DFT results

LAK run on La6In2GaGe in F222 (remark: doubtful: it includes the strain energy of another functional's geometry) finished: enthalpy of mixing ΔH_mix from the Fmmm end members La3InGa and La3InGe = -3.041 meV atom⁻¹